Computed values

- Si–C bond scission in SiF3–CH3 (low-k SiCOH cluster model) by HF together with H3O⁺ in water, 3 further explicit waters, etchant at 1 mol/L, its parts already together, associative path: DLPNO-CCSD(T)/CBS//B3LYP-D4 plus ωB97M-V/SMD solvation (remark: this method missed its lab check; the change with temperature is unreliable) log10 of the Eyring rate per bond in s⁻¹ (80 °C, 1 mol/L of preassociated etchant) -12.0
- Al(CH3)(ads) on Ru(10-11), 0.93 nm² cell: RPBE//rev-vdW-DF2 (remark: not checked against measurements) mean formation energy per adsorbate (9.7 per nm², against Al(s), CH4(g) and H2(g)) -0.49 eV, mean formation energy per adsorbate (10.8 per nm², against Al(s), CH4(g) and H2(g)) -0.23 eV
- reaction RuH(CO)3(g) + e⁻ → RuH(CO)2⁺(g) + CO(g) + 2e⁻: PBE0-D3(BJ)//ωB97X-D3(BJ) (remark: not checked against measurements) thermochemical threshold energy at 0 K 9.16 eV
- free-standing (001) slab of polar orthorhombic (Pca21) ZrO2 with 6 cation layers, polar axis c, with 1 × (O²⁻ added on the positive face and O²⁻ taken off on the negative face) per 27 Å² cell, faces named by its polarization as cut: one-shot HSE06 on r²SCAN+rVV10 orbitals and geometries (remark: not checked against measurements; the film left that phase as it relaxed, and what it became depends on the search; the k-mesh can miss a band edge) ionisation energy (polarization's positive face) 7.82 eV, ionisation energy (polarization's negative face) 8.09 eV, electron affinity (polarization's positive face) 2.65 eV, electron affinity (polarization's negative face) 2.92 eV, calculated band gap (counting any surface states) 5.2 eV
- 4H-polytype SiC, (0001) surface with bilayer steps, remaining dangling bonds terminated by H, reaction CH3Cl(g) → CH3* + Cl* (dissociative adsorption; CH3 goes to the C atom and Cl to the Si atom) at an atom of a step's edge and a top atom bonded to it (bare C and bare Si), 2.62 nm² cell: r²SCAN+rVV10 C-C distance at the transition state (a bond that the reaction forms) 3.32 Å, Cl-Si distance at the transition state (a bond that the reaction forms) 2.17 Å, C-Cl distance at the transition state (a bond that the reaction breaks) 2.31 Å, lower bound on the transition state's imaginary frequency 535 cm-1
- cubic gallium(III) arsenide, missing Ga atom (v_Ga), charge -1, spin 1, about C3v symmetry, nucleus: As with 3 Ga at 2.43 Å, 3.63 Å from the atom with the most spin: r²SCAN on HSE06 geometries (remark: probably depends on the cell's size; rough, as it's sensitive to the k-mesh) quadrupole coupling eQVzz/h of ⁷⁵As -48.6 MHz
- moly disilicide (MoSi2) (I4/mmm), dissolved Ta, rich limits set by the pure elements or spontaneous vacancies, ignoring other compounds: r2SCAN (remark: this method missed its lab check; may not be converged with the cell's size; this route is in doubt) equilibrium activation energy of diffusion by Mo vacancies, from its most stable site (Mo-rich) 10.36 eV, equilibrium activation energy of diffusion by Mo vacancies, from its most stable site (Si-rich) 8.95 eV
- gas-phase reaction Hf(CH3O)3Cp + SiH(NH2)3 → HfH(CH3O)2Cp + Si(NH2)3(OCH3), second reactant: a molecular model of a hydride on nitride; surface modeled: silicon nitride: ωB97X-D3(BJ) Hf-H distance (new bond in the first product) 1.86 Å, Hf-H Mayer bond order (new bond in the first product) 0.96, Hirshfeld charge on the Hf in the first product 0.62 e, Si-O distance (new bond in the second product) 1.65 Å, Si-O Mayer bond order (new bond in the second product) 1.14, Hirshfeld charge on the Si in the second product 0.49 e
- polar orthorhombic (Pca21) Hf0.5Zr0.5O2 with Ta on 6.25% of the cation sites and N on 3.12% of the anion sites, stress-free, one quasi-random Hf15Zr15Ta2O62N2 cell, lowest unconstrained path found for polarization reversal in 32 formula units: r2SCAN (remark: not checked against measurements) switching barrier 54.6 meV per formula unit
- HfO2(-111) (monoclinic, clean surface), surface O atom (bonded to Hf, and to Cl of the adsorbate; 1.2 Å above the adsorbate-free surface's top heavy atom) beside reacted ClF3 (split into ClF (on O) and 2 × F (on Hf)), coverage 0.76 per nm²: r²SCAN ΔSCF on r²SCAN+rVV10 geometries (remark: its lab check passed, but had no case like this; other products may be lower; less sure, as electrons probably drifted into a level that the hole pulls down) core-level O 1s binding energy (from the vacuum level of the adsorbate-free surface, calibrated to one measured line) 538.84 eV, core-level O 1s binding-energy shift (relative to the substrate's own line) 3.36 eV, final-state (screening) part of the O 1s shift (relative to the substrate's own line) 0.90 eV
- InGaZnO4 (P2/m), N on O's site next to Si on Ga's site, Ga and Zn ordered in rows, charge +1, spin 1/2, on the O site with 2 Ga and 2 Zn at a mean 2.03 Å, about C1 symmetry, nucleus: N with 1 Si at 1.76 Å, 1 Ga at 1.99 Å and 1 Zn at 2.04 Å, part of the defect and with the most spin: HSE06 net p spin on the atom (in its PAW sphere) 0.544 electrons
- rutile TiO2 with 1 Sr for Ti and 2 interstitial H in 8 formula units, lowest arrangement found, stress-free, space group Cm, the ideal rutile cell's axes a ≤ b: r²SCAN+rVV10 (remark: not checked against measurements; the rutile cell is partly reconstructed; functionals disagree on how polar it is; undoped rutile TiO2 comes out much too soft; includes local shifts around the defects) mean polar displacement of Ti along a 0.002 Å, mean polar displacement of Ti along b 0.013 Å, mean polar displacement of Ti along c 0.000 Å, ionic polarization from formal charges 3.3 μC/cm²
- surface reaction CH3NCHO_ads → CH3NCO_ads + H_ads on single-crystal Cu(111): r²SCAN+rVV10//rev-vdW-DF2 (remark: not checked against measurements) reaction energy (each species adsorbed separately) 0.81 eV
- amorphous indium gallium zinc oxide with an atomic ratio of In:Ga:Zn = 1:3:2, O atom (bonded to 1 In, 1 Ga and 3 Zn; 3.44 Å from the defect) at interstitial H (charge +1; as a hydroxyl; nearest metals Ga at 2.4 Å, Zn at 2.6 Å, In at 2.6 Å, Ga at 2.7 Å and Zn at 2.9 Å): LAK on r²SCAN geometries (remark: such values missed their lab check; a learned potential made the glass) quadrupole coupling C_Q of ¹⁷O 1.76 MHz
- bare Pt(111), MoO2Cl2 adsorbed on a full inhibitor layer of aniline (bound by aniline → aniline*; 1.8 per nm²), less one molecule per cell,, 1.67 nm² cell: transition-state theory on optB88-vdW//r²SCAN+rVV10 (remark: not checked against measurements; with estimated vibrations) Arrhenius activation energy of molecular desorption (400 °C) 1.67 eV, log10 of the rate constant of molecular desorption in s⁻¹ (250 °C) 1.3, log10 of the rate constant of molecular desorption in s⁻¹ (400 °C) 4.9, log10 of the rate constant of molecular desorption in s⁻¹ (550 °C) 7.1
- gas-phase DEA pathway from Bi(NH2)3 to the fragment anion NH2⁻ and its neutral counterpart Bi(NH2)2: r²SCAN-D4//ωB97X-D3(BJ) (remark: not checked against measurements) thermochemical threshold energy at 0 K 1.82 eV
- layered hexagonal (held flat) AlN with La on 16.7% of the cation sites, clamped to the wurtzite phase's (0001) plane at -2% biaxial strain, one quasi-random Al40La8N48 cell: HSE06 on r²SCAN+rVV10 geometries (remark: not checked against measurements) highest filled level relative to the wurtzite film's (aligned at the anions) 0.28 eV, lowest empty level relative to the wurtzite film's (aligned at the anions) -0.76 eV
- rearranged form of bare β-Ga2O3(010), after adsorbing 15.3 HF per nm², reaction HF(g) → HF(surface, split or whole), 1.37 nm² cell: rev-vdW-DF2//r²SCAN+rVV10 (remark: not checked against measurements; a rebuilt layer, which a real surface needn't reach) mean reaction energy (from zero up to this coverage) -1.23 eV, mean reaction energy (from 10.2 per nm² up to this coverage) -0.74 eV
- intact Si–O bond close to the interface between amorphous SiO2 and the amorphous InGaZnO4 beneath it (model 2), 2.1 Å into the amorphous SiO2 from interface 1, total charge 0, reaction: Si-O + HCl → Si-Cl + H-O: r²SCAN+rVV10 + transition-state theory with a kT/h prefactor (remark: one path at one site in one model; may include a change elsewhere in the stack; not checked against measurements) log10 of the zero-point-corrected forward rate per second (at 125 °C) -7.3, log10 of the zero-point-corrected forward rate per second (at 400 °C) 1.2, log10 of the zero-point-corrected reverse rate per second (at 125 °C) 10.0, log10 of the zero-point-corrected reverse rate per second (at 400 °C) 11.4
- gaseous Fe(C4H6)(CO)3, name: (butadiene)tricarbonyliron: ωB97M-V//ωB97X-D3(BJ) change in the cation's energy on relaxing from the neutral's geometry -0.67 eV
- MnF⁺ formation from gaseous MnF2⁺ by neutral loss of F: ωB97M-V//ωB97X-D3(BJ) (remark: not checked against measurements) dissociation energy at 0 K 2.38 eV
- a regular Ga-O bond near the interface of amorphous HfO2 on amorphous InGa3Zn2O8, 2.2 Å into the amorphous InGa3Zn2O8 from interface 1, total charge 0, reaction: Ga-O + HF → Ga-F + H-O: HISS (remark: one path at one site in one model; the bonds that change differ from those named; an end point may not be fully relaxed; more than one step, with one saddle converged; the path dips below its end; the products have a lower arrangement; not checked against measurements) reverse barrier 0.55 eV
- methylated amorphous SiO2 (a model of SiOCH), with 2.8 Si-CH3 and 1.4 OH per nm², bis(ethylcyclopentadienyl)ruthenium adsorbed on a full inhibitor layer of hexamethyldisilazane (bound by SiMe3(NHSiMe3) + H* → SiC3H9* + SiC3H11N; 0.7 per nm²), 1.45 nm² cell: HSE06-D3(BJ)//r²SCAN+rVV10 (remark: not checked against measurements; one patch of a glass that a learned potential made; the slab may have a lower form) molecular adsorption energy (negative if bound) -0.84 eV
- an isolated pair of neutral O and Re atoms, lowest electronic state found, spin-unrestricted: scalar-relativistic Hartree-Fock (remark: unlike r2SCAN's) net number of unpaired spins (1.5 Å apart) 5
- the gas-phase dissociation Ir(allyl)(CO) → Ir(allyl) + CO: B2GP-PLYP-D3(BJ)//ωB97X-D3(BJ) (remark: not checked against measurements) bond dissociation energy at 0 K 2.70 eV
- Co at the Σ5 (310)[001] symmetric tilt grain boundary of Rh (fcc), substituting for Rh, 1.09 solute atoms per nm²: LDA magnetic moment of the Co solute 1.42 μB
- amorphous indium gallium zinc oxide with an atomic ratio of In:Ga:Zn = 5:1:6, O atom (bonded to 4 In; 3.40 Å from the defect) at an O vacancy holding one H (charge -1; as H on metal; the missing O was bonded to 4 In; nearest metals In at 1.7 Å, In at 2.2 Å, In at 2.3 Å, In at 2.6 Å and In at 3.7 Å): r2SCAN (remark: such values missed their lab check; a learned potential made the glass; it may ionize in a larger cell; metals trap two of the electrons, and in HSE06 such forms are almost never as stable as charge +1) quadrupole coupling C_Q of ¹⁷O -1.38 MHz, field-gradient asymmetry η 0.74
- coherently strained Co film on bare TaC(100), 1 monolayer: r²SCAN+rVV10 work function 4.26 eV, shortest distance from the first layer to substrate C 1.83 Å, Bader charge per atom of the first layer 0.01 e, magnitude of the top layer's Hirshfeld spin moment per atom 1.81 μB, top layer's d-band centre relative to the Fermi level -1.30 eV
- bixbyite yttrium(III) oxide, vanadium-for-Y substitution, on the 24d site with 6 O neighbours at a mean 2.28 Å: r2SCAN local moment on the V atom (charge -1, in its PAW sphere) 2.58 μB
- isolated neutral Pd–Sn atom pair, lowest electronic state found: scalar-relativistic r²SCAN energy of the next electron configuration found above the lowest (0.4 Å apart) 0.21 eV, energy of the next electron configuration found above the lowest (0.45 Å apart) 0.03 eV, energy of the next electron configuration found above the lowest (0.5 Å apart) 0.10 eV, energy of the next electron configuration found above the lowest (0.6 Å apart) 0.57 eV, energy of the next electron configuration found above the lowest (0.7 Å apart) 0.91 eV, energy of the next electron configuration found above the lowest (0.9 Å apart) 0.49 eV
- zirconium orthosilicate (ZrSiO4) (I41/amd), Cu in an interstitial position (Cu_i): r²SCAN with HSE06 band edges (remark: a lower state may be missing; less sure for a partly filled d or f shell; the carriers may be the host's own; an unsure finite-size correction; the host's gap may be too narrow) transition level above valence band (+3/+2) 0.51 eV, transition level below conduction band (+3/+2) 5.94 eV
- gaseous 1-C6H12, name: 1-hexene: ωB97M-V//ωB97X-D3(BJ) vertical ionization energy 9.52 eV, adiabatic ionization energy 9.15 eV